Calculated properties

* amorphous HfO2 with 6.7 OH per nm², HfCl4 adsorbed on a full inhibitor layer of CF3C2H4SH (bound by CF3C2H4SH + OH* → C3H4SF3* + H2O; 3.3 per nm²), less one molecule per cell,, 1.19 nm² cell: r²SCAN+rVV10 (remark: not checked against measurements; one patch of a glass that a learned potential made) energy change on adsorption of the intact molecule (negative if bound) -1.57 eV
* TiN(100) (clean surface), (dimethylamino)dimethyl(3,3,3-trifluoropropyl)silane adsorbed, simulation cell cross-section 1.16 nm²: rev-vdW-DF2//r²SCAN+rVV10 (remark: not checked against measurements) energy change on adsorption of the intact molecule (negative if bound) -1.10 eV
* bare tungsten(110), MoF6 adsorbed on a full inhibitor layer of (dimethylamino)trimethylsilane (bound by SiMe3(NMe2) → SiC5H14N* + ½ H2; 2.0 per nm²), less one molecule per cell,, 1.48 nm² supercell, gas pressure 10 Pa: transition-state theory on optB88-vdW//r²SCAN+rVV10 (remark: not checked against measurements; with estimated vibrations) log10(θ) at adsorption-desorption equilibrium for the intact molecule, 400 °C, reactions ignored 0.0
* bare ruthenium(0001), reaction Rh(acac)3 → C15H20O6Rh* + H* (by C-H scission; Rh(acac)3 = tris(acetylacetonato)rhodium) at a full inhibitor layer of aniline (bound by aniline → C6H6N* + ½ H2; 1.9 per nm²), less one molecule per cell,, 1.57 nm² supercell, gas pressure 10 Pa: transition-state theory on optB88-vdW//r²SCAN+rVV10 (remark: not checked against measurements; with estimated vibrations) Arrhenius activation energy of the surface reaction starting from the adsorbed state at 250 °C 0.37 eV, log k (base 10, k in s⁻¹) for the surface reaction from the adsorbed state at 250 °C 9.5, log10 of the backward rate constant (s⁻¹) at 250 °C 7.3, log10 of the reactive sticking coefficient at 250 °C 0.0